First-principles data

crystal, space group, case, theory, remark, result
SnO2, P42/mnm, "Al migration by the interstitial mechanism, rutile, charge +3", HSE06, -, energy barrier for migration along [0 0 1] 0.20 eV
zinc-blende GaP, F-43m, O on P's site next to O on P's site, HSE06, the host may rearrange around O_P–O_P(0), (2+/0) defect level above the top of the valence band 0.62 eV; (2+/0) defect level below the bottom of the conduction band 1.61 eV; (0/2-) defect level above the top of the valence band 2.11 eV; (0/2-) defect level below the bottom of the conduction band 0.13 eV
Zr2NbPd(100) surface, #123, "terminated by half a plane of Zr, with NbPd beneath", r2SCAN, -, average surface stress (f_xx + f_yy)/2 (positive in tension) 1.3 N/m
bixbyite In2O3, -, complex formed by a Ti substitutional on In and a Ge substitutional on In, HSE06, -, pair binding energy (positive means attraction) for Ge_In^+ + Ti_In^+ → (Ge_In-Ti_In)^2+ -0.33 eV
MgZnTeSe, R3m, interstitial H, HSE06, -, (+/-) defect level above the top of the valence band 1.02 eV; (+/-) defect level below the bottom of the conduction band 1.52 eV
α-GeTe, R3m, "I on Te's site, in the growth that favours it most", r2SCAN+rVV10 with HSE06 band edges, further charges may be stable, formation energy (E_F = E_g/2) 1.50 eV
ordered In0.5Al0.5Sb, #122, "O substitutional on Sb, in the growth regime where the defect forms most readily", r2SCAN+rVV10 with HSE06 band edges, further charges may be stable, formation energy (E_F = E_g/2) 2.74 eV
KSb, P21/c, self-trapped hole, r2SCAN+rVV10, no self-trapped carrier was found, self-trapping energy 0.00 eV
Sr2PtSbO6(20-1) surface, #12, "terminated by half a plane of O, with half a plane of Sb, half a plane of O and Sr beneath", r2SCAN, -, surface energy σ 1.10 J/m²
chalcopyrite CdGeAs2, -, "Cd-on-Ge antisite, in the growth regime where the defect forms most readily", r2SCAN+rVV10 with HSE06 band edges, further charges may be stable, formation energy (E_F = E_g/2) 1.31 eV
zinc-blende Si0.5Ge0.5, #216, "complex formed by a Sn substitutional on Ge and a P substitutional on Ge, chemically ordered alloy", HSE06, P_Ge–Sn_Ge(+1) can rearrange into a lower defect; Sn_Ge(0) can rearrange into a lower defect, pair binding energy (positive means attraction) for E_F at the VBM 0.02 eV; pair binding energy (positive means attraction) for E_F at midgap 0.02 eV; pair binding energy (positive means attraction) for E_F at the CBM 0.02 eV; pair binding energy (positive means attraction) for neutral pair from neutral constituents 0.02 eV
La6Co2Ni, #162, -, r2SCAN+rVV10, -, exfoliation energy per unit area 56.8 meV/Å²; E_exfoliation 264 meV atom⁻¹; exfoliation energy E_exf referenced to a more stable stacking sequence 62.2 meV/Å²; monolayer DOS at E_F 0.91 per eV per atom; monolayer work function 2.75 eV
C17H17ClN2O3, P-1, "F on O's site, site 2i at 0.21 0.91 0.35", HSE06, -, (+/0) defect level above the top of the valence band 1.09 eV; (+/0) defect level below the bottom of the conduction band 2.39 eV; (0/-) defect level above the top of the valence band 2.27 eV; (0/-) defect level below the bottom of the conduction band 1.21 eV
HoPdBi, F-43m, Sn on Bi's site, HSE06, 4f levels left out, (0/-) defect level above the top of the valence band 0.00 eV; (0/-) defect level below the bottom of the conduction band 0.14 eV
4H-SiC, P63mc, "vanadium (V, which isn't a vacancy) on Si's site next to interstitial F", HSE06, -, pair binding energy (positive means attraction) for V_Si^+ + F_i^+ → (V_Si-F_i)^2+ 0.88 eV; pair binding energy (positive means attraction) for V_Si^0 + F_i^+ → (V_Si-F_i)^+ 1.27 eV; pair binding energy (positive means attraction) for V_Si^+ + F_i^- → (V_Si-F_i)^0 0.99 eV; pair binding energy (positive means attraction) for V_Si^0 + F_i^- → (V_Si-F_i)^- 0.71 eV; pair binding energy (positive means attraction) for V_Si^- + F_i^- → (V_Si-F_i)^2- 0.31 eV
wolframite-type GaTaO4, #13, Ta self-interstitial, HSE06, -, (5+/4+) defect level above the top of the valence band 3.77 eV; (5+/4+) defect level below the bottom of the conduction band 1.42 eV; (2+/+) defect level above the top of the valence band 3.98 eV; (2+/+) defect level below the bottom of the conduction band 1.20 eV; (+/0) defect level above the top of the valence band 4.24 eV; (+/0) defect level below the bottom of the conduction band 0.94 eV
chalcopyrite Ga0.5Al0.5As, #122, As-on-Ga antisite, DD-RSH-CAM, further charges may be stable, (2+/+) defect level above the top of the valence band 0.61 eV; (2+/+) defect level below the bottom of the conduction band 1.52 eV; (+/0) defect level above the top of the valence band 1.05 eV; (+/0) defect level below the bottom of the conduction band 1.09 eV
Li4Ca2MgSi2N6, C2/m, "Li vacancy, in the growth that favours it most", r2SCAN with HSE06 band edges, further charges may be stable, formation energy (E_F = E_g/2) 0.48 eV
BaZnPF, P4/nmm, Ni on Zn's site, r2SCAN with HSE06 band edges, -, luminescence band width at room temperature for capture of an electron by the defect with charge +1 0.30 eV
BaTe4O9, #15, "O vacancy, frac. coords [0.01, 0.5, 0.06], Wyckoff symbol 8f", HSE06, -, (2+/0) defect level above the top of the valence band 2.05 eV; (2+/0) defect level below the bottom of the conduction band 2.25 eV
YBS3O12, #15, Zr substitutional on Y, HSE06, -, (+/0) defect level above the top of the valence band 4.43 eV; (+/0) defect level below the bottom of the conduction band 3.14 eV
BN, #194, N-on-B antisite, r2SCAN+rVV10 with HSE06 band edges, "further charges may be stable; The perfect crystal gains by a distortion that a defect or a carrier set off in another calculation, so it is probably unstable at 0 K, and these numbers are for the undistorted form", zero-phonon line (ZPL) for electron capture at q = +1 3.38 eV; Franck–Condon relaxation energy on electron trapping by the +1 charge state 1.02 eV; mean phonon energy of the q → q − 1 electron-capture transition with q = +1 77 meV; lower bound on the electron–phonon coupling strength (Huang–Rhys S) for electron capture at defect charge +1 13.1; classical barrier height E_b for radiationless electron capture at defect charge +1 1.37 eV; PL peak position for radiative electron capture by the +1 charge state 2.36 eV
W2MoSe2S4, #187, "N substitutional on S, Wyckoff site 2h, x = 1/3, y = 2/3, z = 0.41", r2SCAN+rVV10 with HSE06 band edges, -, (0/-) defect level above the top of the valence band 0.34 eV; (0/-) defect level below the bottom of the conduction band 1.14 eV
SrAu2O4, #88, La substitutional on Sr, HSE06, further charges may be stable, (+/0) defect level above the top of the valence band 2.77 eV; (+/0) defect level below the bottom of the conduction band 0.49 eV